DFT results

compound  space group  system  method  density of states within about 0.4 eV of the Fermi energy [states/eV per atom]
La3SnO2  I4/mmm  substitutional H impurity at the O site, 1 in 10  SG4  0.504